First-principles data

At the rev-vdW-DF2 level, Rh(hfac)(CO)$_2$* → Rh(hfac)(CO)* + CO* on Rh(211) with 4.5 Si atoms nm⁻² preadsorbed (1.78 nm² cell, hfac: hexafluoroacetylacetonate) (remark: DFT didn't follow the whole path) shows a rhodium-carbon distance in the activated complex (bond being broken) of 2.24 Å, a TS imaginary mode frequency with a frozen slab (absolute value) of 204 cm^-1, a net adsorbate charge at the transition state from Bader analysis of -2.69 e and a zero-point energy contribution to the forward activation barrier of -0.04 eV.